Computed values

GGA-PBEsol run on cubic CsRbPtCl6 (F-43m, no. 216) (remark: doubtful: it includes the strain energy of another functional's geometry) finished: energy of mixing from Rb2PtCl6 and Cs2PtCl6 in the Fm-3m structure = 2.161 meV/atom